Calculated properties

SrCaTe2 (R-3m) | hybrid DFT (HSE06) | calculated Eg^dir: 3.35 eV
Hg3CdS4 (I-42m) | r2SCANh | calculated Eg^dir: 0.74 eV | density ρ: 6.81 g/cc | energy relative to competing phases: 23 meV per atom
SrTa2O6 (R32) | hybrid DFT (HSE06) | calculated Eg^dir: 3.63 eV | density ρ: 7.39 g/cc | energy relative to competing phases: 64 meV per atom [observed: SrTa2O6 (orthorhombic, Pnma): band gap 4.4 eV]
YS2 (P21/c) | hybrid DFT (HSE06) | calculated Eg^dir: 1.99 eV | calculated band gap with SOC: 1.13 eV
La2CuScO6 (P21/c) | hybrid DFT (HSE06) | calculated Eg^dir: 2.74 eV
W2TeI2 (Cmcm) | hybrid DFT (HSE06) | calculated Eg^dir: 1.04 eV | calculated band gap with SOC: 1.01 eV
perovskite NdCuO3 (Pnma) | DFT (r2SCAN) (remark: 4f levels left out) | calculated Eg^dir: 0.94 eV
Cs3Li2GeAsP2 (C2/m) | hybrid DFT (HSE06) | calculated Eg^dir: 1.74 eV | calculated band gap with SOC: 1.69 eV
EuSiN2 (P21/c) | DFT (r2SCAN) | calculated Eg^dir: 0.58 eV
Y3AlO6 (Cmc21) | hybrid DFT (HSE06) | calculated Eg^dir: 6.22 eV | calculated band gap with SOC: 6.07 eV
HgZnSeS (R3m) | hybrid DFT (HSE06) | calculated Eg^dir: 0.74 eV | calculated band gap with SOC: 0.61 eV
Rb4P2S6 (P21/c) | hybrid DFT (HSE06) | calculated Eg^dir: 4.09 eV | calculated band gap with SOC: 4.05 eV
Lu2GaAlO6 (P21/c) | hybrid DFT (HSE06) | calculated Eg^dir: 6.70 eV | density ρ: 8.74 g/cc | energy relative to competing phases: 39 meV per atom
Rb2ZnO2 (Ibam) | hybrid DFT (HSE06) | calculated Eg^dir: 3.72 eV
LiAl2AsS2 (Cmc21) | hybrid DFT (HSE06) | calculated Eg^dir: 2.78 eV
NaCaBiWO6 (Pna21) | hybrid DFT (HSE06) | calculated Eg^dir: 4.20 eV | calculated band gap with SOC: 3.99 eV